{"formula": "ordered LiSn₀.₅Ge₀.₅Br₃", "sg": "R3, #146", "xc": "DFT-r2SCAN", "remark": "doubtful: this method may have relaxed the cell to another structure than the given one", "m_h* (harmonic average over directions) [m_e]": 1.345}